First-principles data

[PBEsol ΔSCF on r2SCAN+rVV10 geometries] clean (10-10)-oriented GaN surface, surface Ga atom (bonded to 3 N, and to Cl of the adsorbate; level with the adsorbate-free surface's top heavy atom; one of 2 alike) beside intact adsorbed TiCl4, coverage 1.01 × 10¹⁴ cm⁻² (remark: its lab check passed, but had no case like this; partly dissociated, with a bond stretched by over 18%): Ga 2p3/2 chemical shift referenced to the substrate's own Ga 2p3/2 line = 0.29 eV
[r2SCAN ΔSCF on r2SCAN+rVV10 geometries] clean monoclinic HfO2(001) surface, Ga atom (bonded to 3 C, and to O of the surface) of intact adsorbed GaMe3, coverage 0.95 × 10¹⁴ cm⁻² (remark: not checked against measurements; the surface is metastable, as it has a lower form): Ga 2p3/2 core-level shift with respect to Ga bound to 3 C in gaseous Ga(CH3)3 = -1.04 eV, initial-state term of the Ga 2p3/2 BE shift, ref. Ga bonded to 3 C in gaseous GaMe3 = 0.29 eV, final-state effect on the Ga 2p3/2 core-level binding-energy shift relative to Ga bonded to 3 C in gas-phase Ga(CH3)3 = -1.33 eV